Calculated properties

crystal  space group  functional  result
Y3Rh8Cu  R3m  r2SCAN meta-GGA  CIELAB lightness 85; CIELAB red-green coordinate a* -1; b* coordinate in CIELAB colour space 7; metric chroma C*ab 7
Ac3 N5 Pa2 S2  I4/mmm, tetragonal  r2SCAN meta-GGA  conduction-band effective mass 0.46 m0
Ba1 Bi1 Mg1 Sb1  I4/mmm, tetragonal  r2SCAN+rVV10  elastic shear modulus 27.2 GPa; tensile modulus 65.5 GPa; Poisson's ratio σ 0.20; crystallographic density Dx 6.18 g/cc; bulk modulus of elasticity 36.0 GPa; elastic anisotropy index Aᵁ 0.27
Ag1 Hf1 Sc1  Cmcm, orthorhombic  r2SCAN meta-GGA  elastic constant C44 19.8 GPa; elastic constant C55 39.5 GPa; elastic constant C66 47.1 GPa